Computed values

(111)-oriented CaIn3 surface (Pm-3m)
functional: r²SCAN
work function: 3.66 eV

β-calcium orthosilicate
functional: HSE06
calculated least direct gap: 6.64 eV

Na2Sn(BO3)2 (R-3)
functional: r²SCAN
bulk modulus: 94 GPa

SnI2Br2 (C2/c)
functional: HSE06
calculated band gap: 3.01 eV